Formula  Symmetry  System  Functional  Result
(100)-oriented Lu4 O1 S5 surface  C2  19.6 Å film  HSE06+D3(BJ)  E_vac − E_VBM 6.18 eV
D019 Ti3Ga  P63/mmc  tungsten substituting for titanium (W_{Ti}), 1 in 18  revPBE  calculated HOMO-LUMO gap 0.000 eV